Within SevenNet-l3i5 (machine-learned potential), In2GeSiO7 (Cm, No. 8) is found to have a lowest ω_opt(Γ) (< 0 if imaginary) of 96.14 1/cm. Within PBE+U, MnRh2O4 (Fd-3m) is found to have a net spin moment of 0.00 Bohr magnetons per atom. Within r2SCAN, CsBaMnO3 (Cmce, No. 64) is found to have a max. atomic spin moment ms of 3.630 Bohr magnetons. Within PBE+U, V9Ag3O16 (P-4m2, No. 115) is found to have a unit-cell parameter a of 6.160 angstrom and a lattice parameter c of 8.934 angstrom.